First-principles data

DFT-PBEsol predicts that Ni₂IrCoV₂Si₆ (space group Pc, #7) (2/2 superlattice) (remark: doubtful: the gap is so narrow that the bands may be inverted) has an average electron effective mass of 2.90 mₑ.

DFT-PBEsol gives Pd₂Ti (space group I4/mmm, #139) a ΔE_f of -0.64 eV/atom.

AM05 gives GaRhMo₃V₃ (space group R3̄, #148) (2/2 superlattice) an average DOS within approximately ±0.4 eV of the Fermi level of 1.087 states/eV per atom.

HSE12s predicts that a sheet of SiS2 (two layers, turned 180°, S over S) has an E_vac − E_VBM of 7.08 eV.

PET-OMat-S+D3(BJ) (machine-learned potential) predicts that scheelite-type CaSeO₄ has a volume per atom of 12.6 A^3/atom.

DFT-PBEsol predicts that InKAs (space group C2/m, #12) has a harmonic average of the effective mass of holes over crystal directions of 0.717 mₑ.

DFT-r2SCAN gives TiHfGe₂O₈ (space group P2/c, #13) (2/2 superlattice) (remark: doubtful) an average electron effective mass of 3.77 mₑ.

DFT-r2SCAN gives ScCo2AlGa (space group Cmme) (2 + 2 superlattice) an average DOS within approximately ±0.4 eV of the Fermi level of 0.605 states/eV per atom.

DFT-PBEsol predicts that ordered GeAs₀.₅P₀.₅ (space group Amm2, #38) (3/3 superlattice) has a ΔE_f of 0.01 eV/atom.

DFT (LDA) predicts that Ga₂ZnIr₂Co₂Fe (space group P4mm, #99) (1/1 superlattice) has an average DOS within approximately ±0.4 eV of the Fermi level of 0.515 states/eV per atom, a spin polarization around the Fermi energy of -15.89 %, a G_H of 104.0 GPa, a VRH-averaged elastic modulus E of 273.6 GPa, a highest zone-center phonon frequency of the computed cell of 283.6 cm-1 and a largest atomic spin magnetic moment of 2.760 μ_B.

DFT-HSE06 predicts that CdMnSe₂ (space group P3̄m1, #164) (1/1 superlattice) has a largest atomic spin magnetic moment of 4.485 μ_B.

TPSS predicts that InHfSc₂ (space group P4/mmm, #123) (remark: doubtful: it includes the strain energy of another functional's geometry) has a ΔE_f of -0.24 eV/atom.

v2-sregTM predicts that Ni₂PtCuCo₂Si₆ (space group Pc, #7) (2/2 superlattice) has an average DOS within approximately ±0.4 eV of the Fermi level of 0.473 states/eV per atom.

DFT-PBEsol predicts that ZnAsP (space group R3m, #160) has a volume per atom of 17.1 A^3/atom.

DFT-r2SCAN gives BiBaN₃ (space group Pm3̄m, #221) a cell parameter a of 4.378 Å, a density ρ of 7.686 g cm⁻³, a ⟨d_NN⟩ of 2.370 Å and an average bond length from Bi to its 6 closest atoms of 2.189 Å.

mBEEF predicts that InZr₆Hf (space group P6̄m2, #187) (remark: doubtful: it includes the strain energy of another functional's geometry) has a ΔE_f of -0.12 eV/atom.

DFT-r2SCAN gives PdCoGe₂ (space group Pmc2₁, #26) (1/1 superlattice) a calculated band gap E_g of 0.00 eV.

PET-OMat-S (machine-learned potential) predicts that Au₅Ti (space group Cmmm, #65) has a ΔE_f of -0.19 eV/atom.

DFT-r2SCAN gives SnRhS (space group P2₁/c, #14) an average bond length from Sn to its 4 closest atoms of 2.652 Å.

Stillinger-Weber (force field) predicts that Hg2SeS (space group P-4m2) (2 + 2 superlattice) has a volume per atom of 26.6 A^3/atom.

MACE-MPA-0 (machine-learned potential) predicts that AgCu2 (space group Cmcm) has a G_H of 35.06 GPa, a VRH-averaged elastic modulus E of 95.13 GPa, a highest zone-center phonon frequency of the computed cell of 194.8 cm-1, a VRH Poisson's ratio of 0.356, a longitudinal sound velocity v_l (polycrystalline) of 4.128 km s⁻¹ and a transverse elastic wave velocity in the polycrystal of 1.950 km s⁻¹.

PBEsol+SOC gives Y2ScGaC (space group P4/mmm) a calculated band gap E_g of 0.00 eV.

DFT (LDA) predicts that gamma′-Co₃Ti has a calculated band gap E_g of 0.00 eV.

DFT-r2SCAN predicts that TaZn₂N₃ (space group Cmc2₁, #36) has a cell parameter a of 9.815 Å, a lattice parameter b of 5.743 Å, a c of 5.387 Å, a density ρ of 7.738 g cm⁻³, a ⟨d_NN⟩ of 1.962 Å and an average bond length from Zn to its 4 closest atoms of 2.054 Å.